First-principles data

rev-vdW-DF2 gives the band of the O-H stretch of weakly hydrogen-bonded OH bonded to Si (the highest in wavenumber of 3 such; 2 modes per cell) at the reacting site after the step Hf-O-H* + ZrCl4 → Hf-O-ZrCl3* + HCl (earlier: HfCl4 binds at O-H and loses Cl as HCl, then H2O replaces the grafted group's Cl with OH, releasing HCl (three times)) on hydroxylated α-cristobalite SiO$_2$(101) (single silanols, 4.9 OH/nm²) (in-plane cell area of 1.6 nm²) (remark: not checked against measurements; the product may have lower forms) an infrared intensity (per cell, field normal to the surface) of 23 km/mol.